We ran HSE06 hybrid DFT on the Sb–vacancy pair (E center) in diamond-cubic Ge (space group Fd-3m, cubic) (at the measured lattice, charge -2, spin 1/2, about Cs symmetry, nucleus: Ge with 4 Ge at 2.45 to 2.46 Å, 4.3 Å from the atom with the most spin, mean of 2 alike) (remark: probably depends on the cell's size; the isotropic part lacks core polarization) and found that its ⁷³Ge A-tensor principal component with the smallest absolute value is -2.86 MHz, its ⁷³Ge hyperfine principal value A2 (ordered by magnitude) is -2.92 MHz and its principal component of A(⁷³Ge) with the largest absolute value is -6.11 MHz.
When N on O's site next to N on O's site in alpha-quartz GeO2 (space group P3121) (charge -1, spin 1/2, about C1 symmetry, nucleus: Ge with 3 O at 1.74 to 1.76 Å and 1 N at 1.81 Å, 1.81 Å from the atom with the most spin) is calculated with HSE06 hybrid DFT (remark: this charge is never the stable one; the isotropic part lacks core polarization), the ⁷³Ge A-tensor principal component with the smallest absolute value is 20.5 MHz, the ⁷³Ge hyperfine principal value A2 (ordered by magnitude) is 21.8 MHz and the principal component of A(⁷³Ge) with the largest absolute value is 22.5 MHz.
We ran HSE06 hybrid DFT on Au on Si's site in zinc-blende SiGe (space group F-43m) (an ordered alloy, charge +1, spin 1, about C1 symmetry, nucleus: Ge with 3 Si at 2.39 to 2.40 Å and 1 Au at 2.50 Å, 2.5 Å from the atom with the most spin) (remark: the ground state is unsure; the isotropic part lacks core polarization) and found that its ⁷³Ge A-tensor principal component with the smallest absolute value is -12.3 MHz, its ⁷³Ge hyperfine principal value A2 (ordered by magnitude) is -12.9 MHz and its principal component of A(⁷³Ge) with the largest absolute value is -33.8 MHz.